Computed values

hafnium diboride (HfB2) [#191], Sc atom occupying a Hf lattice site by RPBE on r²SCAN geometries (remark: not checked against measurements; may not be converged with the cell's size) -> defect formation energy of dissolved Sc, chemical potentials fixed by bulk Sc and bulk Hf -0.05 eV
hydroxylated monoclinic-phase ZrO2(-111) at 4.5 bridging OH per nm², reaction O-Zr(OtBu)3* + H2O → O-Zr(OH)(OtBu)2* + tBuOH (co-reactant's ligand exchange; following O-H* + Zr(OtBu)4 → O-Zr(OtBu)3* + tBuOH; the grafted Zr is bonded to two O of the surface), A_cell = 1.33 nm² by r²SCAN+rVV10 -> post-reaction bond distance R(Zr-O) of the newly formed bond 2.09 Å
MFM capacitor of tetragonal (P4mm) KNbO3 (001) with its VN(001) top and bottom electrodes shorted, 16 cation planes thick, ending in NbO2 below and KO above, rock-salt VN strained to fit the film, started as one domain, polarized toward the top interface, polarity named as it started, at the interface that the polarization points away from by r²SCAN+rVV10 (remark: not checked against measurements; the film split into two opposed domains, so its polarization and field are only means) -> area-normalised count of contacts from film niobium to electrode vanadium 25.4 per nm², shortest Nb(film)–V(electrode) distance 3.11 Å, interatomic distance averaged over Nb(film)···V(electrode) contacts 3.12 Å
amorphous indium-zinc oxide (5:1 In:Zn), H that isn't a hydroxyl's at interstitial H (charge 0; with a neutral H atom or a hole on O) by HSE06 on r²SCAN geometries (remark: a learned potential made the glass; such forms are almost never the stable ones; most sites ionize in HSE06) -> ⟨a_iso(¹H)⟩ over 4 sites 894 MHz, ¹H hyperfine Fermi contact term (minimum over 4 sites) 703 MHz, highest ¹H isotropic hyperfine coupling A_iso among 4 sites 1155 MHz, 1σ dispersion in the isotropic part of the ¹H hyperfine tensor over 4 sites 194 MHz
non-defective Si–O linkage near the a-HfO2/a-SiO2 heterointerface (model 2), 0.7 Å into the amorphous SiO2 from interface 1, total charge 0, reaction: Si-O + H2 → Si-H + H-O by HISS (remark: one path at one site in one model; not checked against measurements) -> energy of the reaction-path starting point relative to the neutral site and H2 at infinite separation -0.02 eV, relative energy of the transition state (zero: separated neutral site and H2 gas molecule) 2.77 eV, final-state energy relative to the isolated neutral site and gas-phase H2 2.03 eV
amorphous In-Ga oxide (In:Ga = 1:2), Ga atom (bonded to 4 O; 3.16 Å from the defect) at interstitial H (charge -1; as H on metal; nearest metals In at 1.9 Å, In at 2.0 Å, Ga at 3.2 Å, Ga at 3.2 Å and In at 3.5 Å) by r2SCAN meta-GGA (remark: such values missed their lab check; a learned potential made the glass; usually not the lowest form at this charge; includes a lasting rearrangement of the glass; the sign means little, as η is near 1) -> ⁷¹Ga quadrupole coupling C_Q (eQV_zz/h) -13.6 MHz, EFG tensor asymmetry 0.92
bixbyite indium sesquioxide, P atom occupying an O lattice site, charge +2, spin 1/2, about C1 symmetry, nucleus: In with 5 O at 2.11 to 2.23 Å and 1 P at 2.74 Å, 2.74 Å from the atom with the most spin by r²SCAN on HSE06 geometries (remark: this charge is never the stable one) -> indium-115 quadrupole coupling constant eQV_zz/h 205 MHz, net spin within the atom's Voronoi cell 0.042 electrons
reaction SiH3N(CH3)2* → N(CH3)2* + SiH3* on Ni-terminated δ-Ni2Si(100) (axes b < a < c) precovered with 3.8 N(CH3)2 per nm², slab cell with a surface area of 1.05 nm² by harmonic transition-state theory on r²SCAN+rVV10//rev-vdW-DF2 (remark: the same calculation in rev-vdW-DF2 missed its lab check on clean surfaces' barriers; the barrier may be too high, as the path starts above the reactants' lowest state; may include the slab's own magnetism; the layer rearranges into a higher form than its reference, and a lower one may exist; may be too fast, as any rise to the separated fragments isn't counted) -> common logarithm of the reaction probability per surface collision from the gas phase at 300 °C, layer blocking not included -7.6